formula & space group & case & functional & result \\
\hline
ScTiCuAl$_3$ & P$\bar{6}$m2, #187 & superlattice with 2/2 periodicity & DFT-r2SCAN & volumetric mass density 4.014 g/cm3; avg. NN distance r$_{NN}$ 2.631 angstrom; cell length a 4.330 angstrom; lattice constant c 12.09 angstrom; avg. distance from Sc to its 14 NNs 2.986 angstrom; avg. distance from Ti to its 14 NNs 2.888 angstrom \\
VCuIn & P4/nmm & - & DFT-r2SCAN & volumetric mass density 8.275 g/cm3; avg. NN distance r$_{NN}$ 2.599 angstrom; cell length a 3.180 angstrom; lattice constant c 9.101 angstrom; avg. distance from In to its 14 NNs 2.928 angstrom \\
Ti$_4$CdAu & Pmmn, #59 & superlattice with 2/2 periodicity & DFT-r2SCAN & volumetric mass density 7.911 g/cm3; avg. NN distance r$_{NN}$ 2.836 angstrom; cell length a 3.033 angstrom; lattice parameter b 11.49 angstrom; lattice constant c 6.034 angstrom; avg. distance from Au to its 12 NNs 2.931 angstrom \\
SrCaMgGa7 & P-4m2 & 2 + 2 superlattice & DFT-r2SCAN & volumetric mass density 5.114 g/cm3; avg. NN distance r$_{NN}$ 2.712 angstrom; cell length a 4.344 angstrom; lattice constant c 22.02 angstrom; avg. distance from Sr to its 16 NNs 3.425 angstrom; avg. distance from Ca to its 16 NNs 3.397 angstrom \\